{"formula": "HfSr2O3F2", "sg": "P4/nmm, #129", "xc": "r2SCAN meta-GGA", "remark": "without LO-TO splitting", "highest zone-center phonon frequency [cm-1]": 754}
{"formula": "BiZnTi", "sg": "I4/mmm, #139", "xc": "PET-OMat-S (machine-learned potential)", "remark": "without LO-TO splitting", "highest zone-center phonon frequency [cm-1]": 235}